Computed values

r2SCAN+rVV10 gives CF4 on the rutile SnO2(110) facet, hydroxylated with 4.7 terminal and 4.7 bridging OH per nm² (intact molecule, surface coverage 0.78 nm^-2) (remark: not checked against measurements; depends on the slab's thickness) an adsorption energy (negative if bound) of -0.27 eV.
rev-vdW-DF2 predicts that Hf(NEtMe)4 adsorbed on bare Ta(110) (coverage 0.81 per nm², intact) (remark: the same calculation in r2SCAN+rVV10 missed its lab check) has an adsorption energy (negative if bound) of -2.81 eV.
ωB97M-V//r2SCAN+rVV10 gives Hf(NEtMe)4 adsorbed on fluorinated bixbyite In2O3(111), with 3.4 bridging F per nm² (intact molecule, surface coverage 0.56 nm^-2) (remark: not checked against measurements; a bond of the surface opens) an adsorption energy (negative if bound) of -3.05 eV.
rev-vdW-DF2 gives Mo(PhEt)2 adsorbed on Mo(321) precovered with 7.8 O per nm² (1.67 nm² cell, PhEt: ethylbenzene) (remark: this method missed its lab check on clean surfaces; a pose with a barely broken bond is lower; an adsorbate's ring lies on the surface, and has nearly left its metal; an adsorbed state may be short-lived) an adsorption energy E_ads (negative = bound) of -2.48 eV.